Calculated properties

Calculations on Li2ZnNb4O12 (P1) with r²SCAN, of the electrons alone, at long wavelengths yield a birefringence of 0.076 and a refractive index of 2.245.
Calculations on zircon-type hafnium orthosilicate with PBE0, of the electrons alone, at long wavelengths yield a birefringence of 0.056 and a refractive index of 1.877.
With HSE06, on the structure from r²SCAN, of the electrons alone, at long wavelengths, we obtain for Bi2FeS4 (Pnma) a birefringence of 0.534 and a refractive index of 3.218.
Calculations on Mg2AsN3 (Cmc2_1) with r²SCAN, of the electrons alone, at long wavelengths yield a birefringence of 0.068 and a refractive index of 2.098.
Calculations on stillwellite-type barium borophosphate with PBE0, of the electrons alone, at long wavelengths yield a birefringence of 0.031 and a refractive index of 1.639.
Calculations on hexagonal dysprosium indate with r²SCAN, of the electrons alone, at long wavelengths yield a birefringence of 0.028 and a refractive index of 2.021.
Calculations on Ca2Ni3O8 (C2/m) with r²SCAN, of the electrons alone, at long wavelengths yield a birefringence of 0.725 and a refractive index of 2.672.
Calculations on Au(NO2)(NO3)4 (P21/c) with r²SCANh, of the electrons alone, at long wavelengths yield a birefringence of 0.139 and a refractive index of 1.630.
Calculations on LaBiO3 (R3c) with r²SCANh, of the electrons alone, at long wavelengths yield a birefringence of 0.043 and a refractive index of 2.182.
Experimentally, SrTiO3 (Pm-3m) has a refractive index of 2.49 (average index). Experimentally, SrTiO3 (phase not stated) has a size of the birefringence of 0.0024 (single crystal, fully 18O-substituted, approximate low-temperature maximum, under 1.40 kV/cm along [110], rotating analyzer). Calculations on cubic perovskite strontium titanium oxide with r²SCANh, of the electrons alone, at long wavelengths yield a birefringence of 0.000 and a refractive index of 2.287.
In experiments on GaAs (F-43m), the refractive index is 3.3 (298 K). With HSEsol, of the electrons alone, at long wavelengths, we obtain for cubic gallium(III) arsenide a birefringence of 0.000 and a refractive index of 3.292.
With r²SCAN, of the electrons alone, at long wavelengths, we obtain for Sr3Ge2As4 (P2_1/c) a birefringence of 0.270 and a refractive index of 3.120.